First-principles data

At the r2SCAN level, CuF3 [No. 182] (-1% biaxial strain in the (10-10) plane) shows an E_strain of 1.061 meV per atom and an average in-plane stress (tensile positive) of -1.609 GPa.

At the SevenNet-0+D3(BJ) (machine-learned potential) level, WSSe [P-6m2] (+3.6% shear strain between [1-100] and [0001]) shows an E_strain of 0.587 meV per atom and a shear stress of 0.253 GPa.

At the r2SCAN+D3(BJ) level, ordered Hf0.25Zr0.5Ti0.25O2 [No. 121] (+1% biaxial strain in the (001) plane) shows an E_strain of 3.560 meV per atom and an average in-plane stress (tensile positive) of 5.160 GPa.

According to GFN1-xTB (tight binding), ordered Ge0.5Si0.5C [No. 115] (+1% biaxial strain in the (001) plane) has an E_strain of 2.306 meV per atom and an average in-plane stress (tensile positive) of 3.111 GPa.